Q: What does PET-OMAD-S (machine-learned potential) give for AgCu2Au in #156?
A: The volume is 14.4 A^3/atom.

Task: estimate the GGA-PBE result for Cs2AgBi in #63.
Answer: volume 46.1 A^3/atom